- elemental silicon (Fd$\bar{3}$m), O on Si's site at the 90° Shockley partial, Burgers vector 1/6⟨112⟩, line along ⟨110⟩, glide plane (111), core structure: glide set, with the single-period reconstruction, one defect per 15.4 Å of line: r²SCAN (remark: not checked against measurements) (0/-1) transition level above the bulk valence band maximum for the defect in bulk material 0.55 eV
- Ir(cyclo-CCHCHCHCH)(CH$_{2}$CHCHCH$_{2}$)* → Ir(CH$_{2}$CHCHCH$_{2}$)* + cyclo-CCHCHCHCH* on Ir(100): harmonic transition-state theory on rev-vdW-DF2 (remark: this method missed its lab check on barriers) log10 of the backward rate constant in site⁻¹ s⁻¹ at 300 °C and unit coverages 10.1
- isolated He atom on free-standing pristine single-layer 1H-MoSe$_{2}$: rev-vdW-DF2 on r2SCAN+rVV10 geometries (remark: r2SCAN+rVV10 missed its lab check on the few such cases measured) adsorption energy at the physisorption minimum (negative for binding) -0.012 eV, ΔE (in-pore well, vs. free gas) 4.47 eV
- amorphous Ga-Zn oxide (Ga:Zn = 1:2), O atom (neighbours Zn at 1.86 Å (which has 4 O), Zn at 1.88 Å (4 O), Zn at 1.91 Å (4 O)), defect-free, quenched sample 6: HSE06 ΔSCF on r2SCAN geometries (remark: not checked against measurements; a learned potential made the glass) O 1s core-level binding energy shift relative to the O average in the defect-free film -0.84 eV
- amorphous In$_{2}$O$_{3}$ (a-In$_{2}$O$_{3}$), O atom (bonded to 3 In; to 4 In without the defect; 3.48 Å from the defect) at interstitial H (charge +1; as a hydroxyl; nearest metals In at 2.4 Å, In at 2.7 Å, In at 2.7 Å, In at 2.8 Å and In at 2.8 Å): r²SCAN (remark: not checked against measurements; a learned potential made the glass; without the cell's charged background, about 0.2 eV higher per unit of positive charge; with the core hole its sign may differ) O 1s binding energy shift without final-state effects, relative to the O average in the defect-free film -0.28 eV, O 1s BE shift (initial state only, same atom, defective minus pristine) 0.11 eV
- tetragonal rutile tin(IV) oxide, rhenium on the tin site, in its lowest form at each charge: DD-r2SCAN (remark: not checked against measurements) relaxation volume (charge state +2, electron reservoir at the VBM) -4.8 Å³, relaxation volume in charge state +2 with the Fermi level at the conduction band minimum 12.5 Å³
- amorphous multicomponent oxide with In, Ga and Zn cations in a mole ratio of 2:3:1, H atom (neighbours Ga at 1.53 Å (which has 3 O); nearest O at 2.59 and 2.81 Å) at an O vacancy with one H 2.5 Å away (charge -1; as H on metal; the missing O was bonded to 2 Ga and 1 Zn; the metals nearest to the vacant site are Ga at 1.4 Å, Zn at 1.6 Å, Ga at 2.9 Å, Ga at 3.4 Å and Zn at 3.4 Å): HSE06 on r2SCAN geometries (remark: such values missed their lab check, which had only other elements; a learned potential made the glass; metals trap two of the electrons, and in HSE06 such forms are almost never as stable as charge +1) ²H C_Q 0.083 MHz, electric-field-gradient (EFG) asymmetry η 0.05
- a-GaZnO (Ga:Zn = 2:1), O atom (neighbours Ga at 1.85 Å (which has 4 O), Ga at 1.87 Å (4 O), Ga at 1.97 Å (5 O)) (the higher in initial-state shift of 2 such), defect-free, quenched sample 3: r²SCAN (remark: not checked against measurements; a learned potential made the glass) O 1s binding energy shift without final-state effects, relative to the O average in the defect-free film 0.67 eV
- free-standing puckered GeSe ML with Si at one Ge site: dielectric-dependent range-separated hybrid r2SCAN favored charge state with the Fermi energy at the gap centre 0.00 e, highest stable charge state 1 e, lowest thermodynamically stable charge state -2 e
- ruthenium monoaluminide (Pm$\bar{3}$m), randomly placed Al vacancies, 6.1 per 100 lattice sites, or 12% of the Al sites, begun with parallel moments, atoms at rest, averaged over directions: PBEsol + Kubo-Greenwood (remark: relaxed without spin) ρ$_{0}$↑ (↑ = spin parallel to the starting moments) 78 micro-ohm cm, ρ$_{0}$↓ (↓ = spin antiparallel to the starting moments) 78 micro-ohm cm
- amorphous multicomponent oxide with In, Ga and Zn cations in a mole ratio of 3:1:1, O atom (bonded to 2 In and 1 Ga at 1.82 to 2.09 Å), defect-free, quenched sample 7: r²SCAN (remark: such values missed their lab check; a learned potential made the glass) NQCC C_Q for ¹⁷O 5.08 MHz, electric-field-gradient (EFG) asymmetry η 0.23
- Ga3AlP4 (P-43m), B on P's site, an ordered alloy: DD-RSH-CAM (remark: not converged with the cell's size) (0/−) level relative to the valence band maximum 0.32 eV, (0/−) level's depth below the conduction band minimum 2.06 eV
- amorphous Y2Si2O7, one Kr atom, at one cell's lowest site, centred 2.5 Å from the nearest atom of the undisturbed glass, closest contact Kr to O 2.76 Å: rev-vdW-DF2 on r2SCAN+rVV10 geometries (remark: not checked against measurements; a learned potential made the glass) solution energy (relative to the free gas, negative if bound) 0.88 eV
- MFM capacitor at V = 0 (film: Pca21 Hf$_{0.5}$Zr$_{0.5}$O$_{2}$ (001), both electrodes: Mo (110)), 8 cation planes thick, ordered alloy, bcc Mo strained to fit the film, abrupt single-domain model, polarization counted from cubic fluorite, with 1/2 O added and 1/2 H added for each outermost cation at its top interface, polarized away from the top interface: r2SCAN+rVV10 (remark: not checked against measurements) out-of-plane E-field in the film (negative if depolarizing) -1.5 MV/cm
- reaction MoH2Cp2* → MoH2(Cp)* + (Cp)* on Mo(110) precovered with 1.1 (Cp) per nm², 1.75 nm² cell: rev-vdW-DF2 absolute value of the transition-state imaginary frequency, frozen slab 77 1/cm, ZPVE correction to the forward barrier height -0.01 eV
- the gas-phase protolysis W(CH3)5(OH) + H2O → W(CH3)4(OH)2 + CH4: transition-state theory with Eckart tunneling on PW6B95-D3(BJ)//ωB97X-D3(BJ) (remark: the same calculation in ωB97M-V missed its lab check on rates) log₁₀[k$_{∞}$(100 °C)/(cm³ molec⁻¹ s⁻¹)] -21.1, log₁₀[k$_{∞}$(200 °C)/(cm³ molec⁻¹ s⁻¹)] -19.8, log₁₀[k$_{∞}$(300 °C)/(cm³ molec⁻¹ s⁻¹)] -18.9, log₁₀[k$_{∞}$(400 °C)/(cm³ molec⁻¹ s⁻¹)] -18.3
- an isolated pair of neutral Hf and Tl atoms, lowest electronic state found, relative to the separate atoms: scalar-relativistic MP2 (remark: not checked against measurements; lacks spin-orbit coupling, which matters here; less sure, as one determinant describes the pair poorly) pair interaction energy at an interatomic distance of 1.6 Å 26.77 eV
- silicon nitride wet-etch step in which aqueous F⁻ with NH$_{4}$⁺ breaks the Si-N bond of the model cluster Si(NHSiH$_{3}$)$_{2}$(OH)-NHSiH$_{3}$, 3 further explicit waters, etchant at 1 mol/L, its parts already together, associative path: ωB97M-V/SMD//B3LYP-D4 (remark: this method missed its lab check; the change with temperature is unreliable; ωB97M-V's Si-N barriers are far below those from measured etch rates) largest free energy barrier at 80 °C measured from the reactants or any preceding minimum 56.2 kJ mol⁻¹, log10(k$_{Eyring}$/s⁻¹) per bond at 80 °C with 1 mol/L pre-associated etchant 4.6
- chlorinated monoclinic HfO2(-111), with 9.2 Cl per nm², ligand transfer Cl* + Ga(CH3)3 → CH3* + GaCl(CH3)2, which hands CH3 to a top Hf atom (originally bonded to 4 O and 3 Cl), 1.31 nm² cell: HSE06-D3(BJ)//r2SCAN+rVV10 (remark: not checked against measurements; includes the strain of a crowded layer) reactant adsorption energy before reaction (negative means binding) -0.61 eV
- diffusion of the pair of substitutional Ti and a vacancy on Ni sites along the Σ5 (310)[001] symmetric tilt grain boundary in CsCl-type NiAl: r²SCAN (remark: not checked against measurements; a path might leave an antisite behind; may depend on the cell's width; a lower path may exist) diffusion barrier along [1$\bar{3}$0] 4.31 eV, lowest-direction migration energy relative to bulk -0.92 eV, migration barrier in the easiest direction minus the bulk's, plus the segregation energy -2.96 eV
- a-InZnO (In:Zn = 2:1), H atom (neighbours In at 1.92 Å (which has 5 O), In at 1.97 Å (5 O), In at 2.22 Å (5 O); nearest O at 2.66 and 2.71 Å) at interstitial H (charge -1; as H on metal; nearest metals In at 1.9 Å, In at 2.0 Å, In at 2.2 Å, In at 3.0 Å and Zn at 3.3 Å): LAK on r2SCAN geometries (remark: such values missed their lab check, which had only other elements; a learned potential made the glass; usually not the lowest form at this charge; includes a lasting rearrangement of the glass) ²H C_Q 0.054 MHz, electric-field-gradient (EFG) asymmetry η 0.45
- intermediate of the gas-phase ligand exchange MoH2(EtCp)2 + AlH3 → MoH3(EtCp) + AlH2(EtCp), singlet, with both the old and the new bonds: ωB97X-D3(BJ) entropy minus the summed entropies of the isolated reactants, all at 1 bar and 298 K -167.5 J/(mol K), length of the additional Mo-Al bond between the two reactants 3.05 Å, Mayer bond order of the additional Mo–Al bond between the two reactants 0.27, net charge of the first reactant fragment from Hirshfeld population analysis 0.20 e
- ordered Hf$_{0.5}$Zr$_{0.5}$O$_{2}$ (Pc), tungsten on the hafnium site neighboring an oxygen-site vacancy, an ordered alloy, in its lowest form at each charge: DD-r2SCAN (remark: not checked against measurements) relaxation volume (charge state +3, electron reservoir at the VBM) -2.0 Å³, relaxation volume in charge state +3 with the Fermi level at the conduction band minimum 4.5 Å³
- Al$_{0.75}$Sc$_{0.25}$N in the flat-layer P6_3/mmc-type hexagonal structure (planarity imposed), with Mg on 2.08% and Zr on 2.08% of cation sites, stress-free, one quasi-random Al34Sc12ZrMgN48 cell: HSE06 on r2SCAN+rVV10 geometries (remark: not checked against measurements) ΔE$_{v}$ relative to wurtzite (anion alignment) 1.22 eV, CBM offset from the wurtzite phase with alignment at the anions -0.44 eV